A substitutional Bi impurity at the Pb site in K2Pb2O3 (I213) (1 in 8) was studied in DFT (LDA) (remark: doubtful), where its total magnetization of the cell equals 0.411 μ_B and its maximum site-projected spin moment equals 0.076 μ_B. The (010) surface of BaCuCrTe3 (P21/m) (4.2 Å film) was studied in DFT-PBEsol, where its ionization energy equals 4.43 eV. Within DFT-r2SCAN, a (001)-oriented KSbF6 surface (Fm-3m) (9.0 Å film) is found to have a theoretical smallest direct gap of 6.286 eV. Mg6Zn2Se5STe2 (Fmm2) was studied in DFT-HSE06, where its ΔE_f equals -1.19 eV/atom. Within OFR2, Y2SbTe (R-3m) is found to have a theoretical E_g of 0.00 eV. Ru12Al2Ga (I4/m) was studied in DFT-r2SCAN, where its ΔE_f equals -0.06 eV/atom. Within DFT-r2SCAN, a (100)-oriented HfCu4Zn4 surface (I4/mmm) (4.2 Å film) is found to have an E_surf of 1.61 J/m^2. Within BEEF-vdW, a neutral Y antisite on the Zn site (site 4 of 4) in YSc3Zn8 (P3m1) (36-atom cell) is found to have a DOS near E_F (about ±0.4 eV) of 0.837 states/eV per atom.